Simulation summary

At the r2SCAN level, ilmenite CdSnO3 (space group R-3) (+2.4% biaxial strain in the (10-10) plane, other dimensions held) (remark: without LO-TO splitting) shows an ω_max(Γ) of 588 cm⁻¹. At the HSE06 level, the Hf-Ag compound Hf₃Ag (space group P4/mmm, no. 123) (remark: without LO-TO splitting) shows an ω_max(Γ) of 150 cm⁻¹. At the r2SCAN level, the Ba-Cd-In compound Ba₂CdIn (space group Fm3̄m, no. 225) shows a density of 5.430 g/cm^3, a mean NN distance of 3.680 Å, a lattice constant a of 8.499 Å and an average nearest-neighbor distance at the 8-coordinate Cd site of 3.680 Å. According to PBEsol, CdNa₂SiSe₄ (space group I4̄, no. 82) has a ΘD (elastic) of 143.7 K. At the HSE06 level, rock-salt InSe (space group Fm-3m) (+3% uniaxial strain along [001]) shows a density of electronic states g(E) within roughly 0.2 eV on either side of the Fermi level of 0.372 states/eV per atom, a mean Fermi velocity ⟨vF⟩ of 10.33 10⁵ m/s, a strain energy Es of 2.423 meV atom⁻¹ and a uniaxial tensile stress (negative in compression) of 0.940 GPa. At the LDA level, SnBr₂I₂ (space group C2/c, no. 15) (at 1.5 GPa) shows a lowest ω_opt(Γ) (< 0 if imaginary) of 26.03 cm⁻¹. According to PET-OMAD-S+D3(BJ) (machine-learned potential), Ga₄In₂NP₄As (space group P1, no. 1) (-1% biaxial strain in the (100) plane) (remark: without LO-TO splitting) has an ω_max(Γ) of 556 cm⁻¹. According to r2SCAN, the Zr-V-Ga compound ZrVGa (space group I4/mmm, no. 139) (on the lattice of ZrVSn) has a density of electronic states g(E) within roughly 0.2 eV on either side of the Fermi level of 1.122 states/eV per atom. According to LDA, the Ni-Bi compound Ni₂Bi (space group Fd3̄m, no. 227) has a calculated band-gap energy of 0.00 eV. At the rev-vdW-DF2 level, ordered Sn₀.₅Ge₀.₂Si₀.₃ (space group R3m, no. 160) (at 2 GPa) shows a density of electronic states g(E) within roughly 0.2 eV on either side of the Fermi level of 0.175 states/eV per atom. According to PBEsol, ordered ZrPtGe₀.₅Si₀.₅ (space group R3m, no. 160) has an elastic constant C13 of 110.7 GPa, an elastic constant C33 of 269.0 GPa, an elastic constant C44 of 60.51 GPa, a Voigt-Reuss-Hill Poisson ratio ν_VRH of 0.321, a polycrystalline longitudinal sound velocity of 5.057 km s⁻¹ and a speed of sound (shear waves, polycrystal) of 2.595 km s⁻¹. At the PBEsol level, the Au-Cu compound Au₃Cu₂ (space group Immm, no. 71) shows a lowest ω_opt(Γ) (< 0 if imaginary) of 67.20 cm⁻¹.